r²SCAN run on Lu4Hf3O12 in R3, rhombohedral finished: density = 9.99 g/cm³, energy above competing phases = 23 meV/atom, cohesive energy = 7.54 eV/atom
PBE run on calcium bromide iodide in I4/m, tetragonal finished: density = 3.17 g/cm³, energy above competing phases = 11 meV/atom, cohesive energy = 3.38 eV/atom
HSEsol run on Ca2TmAgTe4 in Cmmm, orthorhombic finished: density = 6.10 g/cm³, energy above competing phases = 53 meV/atom
r²SCAN run on ZrH in R-3 finished: density = 6.14 g/cm³, energy above competing phases = 66 meV/atom, cohesive energy = 4.43 eV/atom, states at Fermi level = 0.27 per eV per atom
PBE run on Ta2BeB in Amm2 finished: density = 13.08 g/cm³, cohesive energy = 7.15 eV/atom, states at Fermi level = 0.38 per eV per atom
r²SCAN run on NaH2Cl in P6_3/mmc, hexagonal finished: density = 1.69 g/cm³, energy above competing phases = 65 meV/atom, cohesive energy = 2.75 eV/atom
r²SCAN run on Cr2IrN in P-3m1, trigonal finished: density = 11.72 g/cm³, energy above competing phases = 136 meV/atom, cohesive energy = 5.13 eV/atom, states at Fermi level = 0.44 per eV per atom
r²SCAN run on Ca2Ir6Pt3B6 in P6/mmm, hexagonal finished: density = 13.03 g/cm³, cohesive energy = 6.46 eV/atom, states at Fermi level = 0.29 per eV per atom
PBE run on KBiP2Se6 in P21 finished: density = 4.44 g/cm³, energy above competing phases = -22 meV/atom, cohesive energy = 3.02 eV/atom
r²SCAN run on KNiSnO4 in P2/c, monoclinic finished: density = 4.60 g/cm³, cohesive energy = 4.46 eV/atom
r2SCAN+rVV10 run on SrCuTeF in P4/nmm, tetragonal finished: density = 6.09 g/cm³, energy above competing phases = -2 meV/atom, cohesive energy = 4.50 eV/atom
r²SCAN run on Hf2NiPt in Pmc2_1, orthorhombic finished: density = 14.53 g/cm³, energy above competing phases = 31 meV/atom, cohesive energy = 6.59 eV/atom, states at Fermi level = 0.67 per eV per atom
PBE run on CrGa2 in P6/mmm, hexagonal finished: density = 6.86 g/cm³, energy above competing phases = 259 meV/atom, cohesive energy = 2.99 eV/atom, states at Fermi level = 0.31 per eV per atom
r2SCAN+rVV10 run on BeAl2S4 in I-4 finished: density = 2.40 g/cm³, energy above competing phases = 8 meV/atom, cohesive energy = 4.63 eV/atom
PBE run on SrRh2B2 in Fddd finished: density = 6.85 g/cm³, energy above competing phases = -22 meV/atom, cohesive energy = 5.67 eV/atom, states at Fermi level = 0.20 per eV per atom
r²SCAN run on RbH2AsO4 in Fdd2, orthorhombic finished: density = 3.28 g/cm³, energy above competing phases = -35 meV/atom, cohesive energy = 3.92 eV/atom [experiment: RbH2AsO4 (I-42d): density = 3.28 g/cm³ (single crystal)]